crystal  symmetry  case  functional  remark  energy of formation [eV]
tetragonal Ca3MgO4  P4/mmm, no. 123  neutral vacancy on the Ca sublattice (V_Ca) (site 2 of 2), 32-atom cell, chemical potentials of the pure elements  revTPSS  doubtful: it includes the strain energy of another functional's geometry  8.8